crystal  symmetry  system  functional  remark  result
cubic Ta2V6Ru16ZnGe7  Fm-3m  -  r2SCAN  -  modulus of elasticity in shear 127 GPa; modulus of elasticity 326 GPa
L21 Ni2VAl  -  -  r2SCAN  -  modulus of elasticity in shear 64.5 GPa; modulus of elasticity 175 GPa
triclinic KCu2Cl4F  P-1  -  r2SCAN  -  computed band gap E_g 1.29 eV
orthorhombic Mo6Co5Si7 (010) surface  Ama2  spin-restricted  r2SCAN  -  surface energy γ 2.45 J m⁻²
AgVP2O7  P21/c  -  r2SCAN+U  -  D_calc 4.19 g/cc; energy above the convex hull of competing phases -1 meV per atom
AlTiNS2  Pm  -  r2SCAN+rVV10  the magnetic order is undecided  net magnetization 0.00 μB per atom
tetragonal ZnMnSn2N4  I-4  -  r2SCAN+rVV10  -  D_calc 6.26 g/cc; energy above the convex hull of competing phases 80 meV per atom; cohesion energy 4.06 eV atom⁻¹
tetragonal InNbF8  P422  -  r2SCAN+rVV10  -  E_f -3.08 eV atom⁻¹
Ba3Fe4O9  Im-3  -  r2SCAN+U  -  cell volume per atom 18.0 A^3/atom
hexagonal U2Os3Si  P6_3/mmc  -  r2SCAN  -  E_f -0.42 eV atom⁻¹
LaCr7V6O18  R3  -  HSE06  -  computed band gap E_g 1.99 eV
monoclinic Cu4Si3  P2_1/m  -  r2SCAN  -  E_f 0.00 eV atom⁻¹
Zr2AgB3  P-3m1  -  r2SCAN  -  net magnetization 0.00 μB per atom
hexagonal Sc3TiMnP5  P6_3/mmc  -  r2SCAN+rVV10  the magnetic order is undecided  net magnetization 0.00 μB per atom
hexagonal Ti2Mn3Fe  P6_3/mmc  -  r2SCAN  -  cell volume per atom 13.2 A^3/atom
Li4Lu7HfTa4O23N  P1  -  r2SCAN  -  B_0 146 GPa
tetragonal SmCr2Si2  P4/nmm  -  r2SCAN  4f moments left out  net magnetization 0.00 μB per atom
triclinic LiLa3HfTiO9  P1  -  r2SCAN  -  E_f -3.57 eV atom⁻¹
Si2O3Se  Ima2  (011) surface  r2SCAN  may be polar  surface energy γ 1.77 J m⁻²
TiMnRuAl  F-43m  -  r2SCAN  -  modulus of elasticity in shear 62 GPa; modulus of elasticity 161 GPa
orthorhombic Mn3AlAs3  Pnma  -  r2SCAN+rVV10  -  net magnetization 0.00 μB per atom
rhombohedral TiSe2  R-3c  -  rev-vdW-DF2  -  net magnetization 0.00 μB per atom
barium monoferrite (BaFe2S4)  I4/m  (310) surface  r2SCAN  may be polar  surface energy γ 0.44 J m⁻²
triclinic AgBi2GaO5  P-1  -  r2SCAN+rVV10  -  cell volume per atom 15.6 A^3/atom